Simulation summary

Q: What does r2SCAN+rVV10 give for a C atom (in C6O6W; bonded to O and W; C-O 1.15 Å, C-W 2.05 Å; one of 4 alike) of reacted W(CO)6 (turned into C6H2NO6W (with NH2 from the slab, on Hf)) on aminated monoclinic HfO$_{2}$(001) (bridging NH$_{2}$: 3.8 nm⁻², bridging OH: 3.8 nm⁻²) (coverage 0.95 per nm²) (remark: the surface is metastable, as it has a lower form; other products may be lower)?
A: The vertical position with respect to the top non-H surface atom prior to adsorption is 4.1 Å.

Q: What does r2SCAN+rVV10 give for an N atom (in C12H33HfN4; bonded to 2 C and Hf; N-C 1.45 to 1.46 Å, N-Hf 2.07 Å; one of 2 alike) of reacted Hf(NEtMe)4 (turned into C12H33HfN4 (with H from the slab, on O)) on hydroxylated (111)-oriented slab of bixbyite In$_{2}$O$_{3}$ with 3.4 bridged OH groups per nm² (coverage 0.56 per nm²) (remark: other products may be lower)?
A: The vertical position with respect to the top non-H surface atom prior to adsorption is 4.0 Å.

Q: What does r2SCAN+rVV10 give for an N atom (in a molecule with no bond to the surface; bonded to 2 C and Ta; N-C 1.45 Å, N-Ta 1.98 Å) of intact adsorbed Ta(NMe2)5 on H-terminated Si(100)-(2×1) (one H per dimer atom) (coverage 0.85 per nm²)?
A: The vertical position with respect to the top non-H surface atom prior to adsorption is 6.5 Å.